Computed values

C6H2Br2N2O (P2_12_12_1), under an applied pressure of 2 GPa
functional: DD-r²SCANH
calculated smallest direct gap: 3.849 eV

V2MoO8 (Cmm2), uniaxial [100] strain of -0.75%
functional: GGA-PBEsol
mean electron mass: 0.98 electron masses

Y4S3O4 (Amm2), under an applied pressure of 4.5 GPa
functional: r²SCAN50
calculated band gap: 5.95 eV

HfNbInC (P-3m1)
functional: HSE
density of states within about 0.2 eV of the Fermi level: 0.194 states/eV per atom
shear modulus (Hill average): 109.3 GPa
Young's modulus (Hill average): 265.3 GPa
elastic constant C11: 314.3 GPa
elastic constant C12: 78.37 GPa
elastic constant C13: 82.58 GPa

WAu5 (P-62m)
functional: LDA
volume: 16.3 Å³ per atom

Rb2Ag2HfTe4 (C2/m), (001) biaxial strain, ε = +1%
functional: PET-OMat-S (machine-learned potential)
energy relative to the unstrained cell: 1.111 meV/atom
mean in-plane stress, positive in tension: 0.546 GPa

LaTlS2 (Imma)
functional: GGA-PBEsol
transverse speed of sound in a polycrystal: 1.890 km/s
elastic Debye temperature: 209.7 K

Zr5NiZn4 (P4/mmm)
functional: MACE-MPA-0 (machine-learned potential)
elastic constant C44: 49.62 GPa
Poisson's ratio (Hill average): 0.348
longitudinal speed of sound in a polycrystal: 4.713 km/s
transverse speed of sound in a polycrystal: 2.276 km/s
elastic Debye temperature: 289.9 K

CrRh2Pb (I4/mmm), (001) biaxial strain, ε = +1%
functional: LDA (VWN)
density of states within about 0.4 eV of the Fermi level: 0.739 states/eV per atom
largest spin moment on one atom: 2.887 μB

Y3Co7Ni2 (R-3m)
functional: SevenNet-0 (machine-learned potential)
shear modulus (Hill average): 36.31 GPa
Young's modulus (Hill average): 99.15 GPa
elastic constant C11: 173.8 GPa
elastic constant C12: 111.8 GPa
elastic constant C13: 88.22 GPa
elastic constant C33: 181.6 GPa

MnIr3O8 (R-3m), -1% uniaxial strain along [11-20]
functional: rev-vdW-DF2
net moment: 0.20 μB per atom

Ti4N3 (I4/mmm), at 5 GPa
functional: GGA-PBEsol
volume: 10.4 Å³ per atom

Ag3AsS4 (Pmn2_1)
functional: M06-2X
calculated band gap: 4.43 eV

C14H12CoN2O10 (P-1), at 2 GPa
functional: PBEsol+DMFT
calculated band gap: 1.74 eV

Pb3SnTe4 (Cmmm)
functional: GGA-PBEsol
volume: 32.9 Å³ per atom

ZnV2Se4 (C2/m), (001) biaxial strain, ε = +1.5%
functional: LDA
calculated band gap: 0.00 eV

MgSiO3 (P2_1/c)
functional: r²SCAN
calculated smallest direct gap: 5.669 eV
observed: MgSiO3 (enstatite, Pbca): band gap = 8.8 eV (300 K, normal-incidence specular reflectance)

ZrTaSnS6 (Cm), (001) biaxial strain, ε = -1%
functional: HSE06+D3(BJ)
calculated band gap: 0.00 eV

Ag7Au (C2/m)
functional: HSE
density of states within about 0.2 eV of the Fermi level: 0.208 states/eV per atom

pyrite-type PbO2 (Pa-3), +0.5% biaxial strain in the (001) plane
functional: r²SCAN
density: 10.17 g/cm³
mean distance to the nearest neighbour: 2.192 Å
shortest distance from Pb to its first shell of neighbours: 2.192 Å
longest distance from Pb to its first shell of neighbours: 2.205 Å
strain normal to the (001) plane: -0.542 %
observed: unstrained PbO2 (plattnerite, P42/mnm): density = 9.375 g/cm³ (given as specific gravity)

LaIrPd (Imma)
functional: HISS+SOC
calculated band gap: 0.00 eV

CaAg2O4 (I41/a)
functional: LAK
remark: doubtful: it includes the strain energy of another functional's geometry
energy of formation: -1.18 eV per atom

CrSeBr (C2/m), spin-parallel state
functional: rVV10
lattice constant a: 13.54 Å
lattice constant b: 3.658 Å
lattice constant c: 6.478 Å
density: 4.927 g/cm³
mean distance to the nearest neighbour: 2.547 Å

Ga4P3Sb (I-42m)
functional: HSE
onset of strong absorption (10 per μm): 2.863 eV
refractive index at 193 nm: 1.740
extinction coefficient at 193 nm: 2.879